DFT results

V2SeS (Pmmn), -1.6% biaxial strain in the (010) plane by DFT (PBEsol) => density of states within about 0.2 eV of the Fermi level 0.833 states/eV per atom, energy relative to the unstrained cell 5.391 meV/atom, mean in-plane stress, positive in tension -3.812 GPa
WTe$_{2}$ (tungsten telluride), ultrathin sheet, uniaxial strain of +3% parallel to the shortest primitive vector, no Poisson relaxation by DFT (PBE) => ionization potential 4.8 eV
tetragonal Ta$_{4}$BC (I422) by LAK => density of states within about 0.2 eV of the Fermi level 0.410 states/eV per atom
cubic Al (Fm$\bar{3}$m) by PET-OMat-S (machine-learned potential) => longitudinal speed of sound in a polycrystal 6.408 km/s, transverse speed of sound in a polycrystal 3.140 km/s, elastic Debye temperature 413.1 K [measured: longitudinal speed of sound 6420 m/s (298 K, rolled), transverse speed of sound 3.1 km/s (273 K), Debye temperature 398 K (representative value)]
tetragonal Cd$_{2}$SnZnO$_{4}$ (cadmium tin zinc oxide) (P4mm) by hybrid DFT (HSE06) (remark: doubtful: the step to a band edge, which was taken from another method's bands, may not hold here) => computed smallest direct gap 1.719 eV
Ta2NbAl9 (Fmmm) by PET-OMat-S (machine-learned potential) => volume 16 Å³/atom
monoclinic CuAlAs$_{2}$P$_{2}$ (C2) by DFT (PBEsol) => computed band gap 0.8 eV
tetragonal K$_{2}$BrI (P4/mmm) by DFT (LDA) => volume 31 Å³/atom
tetragonal VWO$_{5}$ (vanadium tungsten oxide) (I4mm), lattice fixed to that of HfWO$_{5}$ by DFT (PBE) => density of states at the Fermi level 0.367 states/eV per atom, spin polarisation near the Fermi level 96.17 %, largest spin moment on one atom 0.953 μB
CoNiSi4 (R-3m), +2% biaxial strain in the (10-10) plane by SCAN => density of states within about 0.4 eV of the Fermi level 0.196 states/eV per atom
orthorhombic TaNb$_{3}$Sb$_{4}$ (tantalum niobium antimonide) (Pmm2) by DFT (PBE) => volume 21 Å³/atom
orthorhombic CdSnSeTe (Pmm2) by DFT (LDA) (remark: without LO-TO splitting) => highest zone-center phonon 138 cm-1
monoclinic PtPd$_{2}$NiSi$_{4}$ (platinum palladium nickel silicide) (Pm), [001]–[010] shear strain: +3.38% by SevenNet-0 (machine-learned potential) => energy relative to the unstrained cell 2.154 meV/atom, shear stress 1.404 GPa
trigonal In$_{2}$NP (P3m1), uniaxial strain ε = -0.8% along [1$\bar{1}$00] by DFT (PBEsol) => density of states within about 0.2 eV of the Fermi level 0.126 states/eV per atom, energy relative to the unstrained cell 0.352 meV/atom, uniaxial stress, positive in tension -0.641 GPa
orthorhombic WMoTe$_{4}$ (tungsten molybdenum telluride) (Pmmn), ε = +1.5% along [001], all other strain components zero by rVV10 => mean distance to the nearest neighbour 2.769 Å, shortest distance from Mo to its first shell of neighbours 2.767 Å, longest distance from Mo to its first shell of neighbours 2.782 Å
Mg$_{2}$SiSe$_{6}$S, ultrathin sheet, biaxial in-plane strain ε = +0.75% by DFT (r2SCAN) (remark: doubtful: the cells may differ in a second way, such as a distortion that only some of them made, so their differences needn't come from the stated change) => ionization potential 6.3 eV